formula	space group	theory	E$_f$ [eV per atom]
AlCs$_2$H$_5$	#123	HSE06	-0.26
Cu$_3$ZnO$_4$	#221	vdW-DF-C09	-0.99